Simulation summary

With r²SCAN+rVV10, we obtain for RbTi3O5N (C2/m) a formation energy of -2.91 eV/atom.
Calculations on CsAlF3 (Fm-3m) with r2SCAN yield a formation energy of -3.02 eV/atom.
Calculations on YHfSn (Pnma) with r2SCAN yield a formation energy of -0.54 eV/atom.
Calculations on Ti4NiP (P4/mcc) with r2SCAN yield a formation energy of -0.65 eV/atom.